{"compound": "L12 VPt₃", "system": "(001) plane strained biaxially by +3%", "experimental value": "unstrained VPt3 (Cu3Au type, Pm-3m): saturation moment per atom = 0.0253 μB (atomically ordered)", "method": "PBEsol", "total magnetic moment per atom [Bohr magnetons per atom]": 0.3}